Computed values

Q: What does optB86b-vdW give for the rhombohedral Ba2RhNi2(10-10) surface (R-3m, #166) (3.7 Å thick layer) (remark: doubtful: a label or description may not fit the structure that was computed)?
A: The net moment is 0.08 μB/atom.

Q: What does DFT (PBEsol) give for the orthorhombic Ta3Nb2Fe(100) surface (Cmmm, #65) (9.0 Å thick layer)?
A: The net moment is 0.05 μB/atom.

Task: estimate the r2SCAN meta-GGA result for tetragonal CeScSb (I4/mmm, #139).
Answer: net moment 0.93 μB/atom

Q: What does HSE06 hybrid DFT give for the (11-20) surface of Ir2InO6 (P-31m) (5.1 Å film)?
A: The net moment is 0.33 μB/atom.

Q: What does optB86b-vdW+SOC give for the cubic CmAs(001) surface (Fm-3m, #225) (14.5 Å thick layer)?
A: The net moment is 3.29 μB/atom.

Task: estimate the r2SCAN meta-GGA result for a slab cut parallel to the (100) plane of ScFeSi (thickness ≈ 10 Å, indices referred to the ordered cell, Ni substituted for the outermost Fe).
Answer: net moment 0.12 μB/atom

Q: What does DFT-LDA give for the tetragonal USiS(100) surface (P4/nmm, #129) (9.3 Å thick layer)?
A: The net moment is 0.56 μB/atom.

Task: estimate the HSE06 hybrid DFT result for the tetragonal AmOCl(101) surface (P4/nmm, #129) (6.8 Å thick layer).
Answer: net moment 2.00 μB/atom

Task: estimate the MS-B86bl result for a slab cut parallel to the (001) plane of ZrTiSn (thickness ≈ 8 Å, indices referred to the ordered cell, Ga substituted for the outermost Sn).
Answer: net moment 0.35 μB/atom

Task: estimate the DFT-LDA result for the cubic MgV4S8(001) surface (F-43m, #216) (4.9 Å thick layer).
Answer: net moment 0.46 μB/atom

Q: What does DFT (PBEsol) give for the orthorhombic BaVS3(110) surface (C222_1, #20) (17.2 Å thick layer)?
A: The net moment is 0.09 μB/atom.

Q: What does PBEsol+SOC give for orthorhombic LiCeSn2 (Cmcm, #63)?
A: The net moment is 0.22 μB/atom.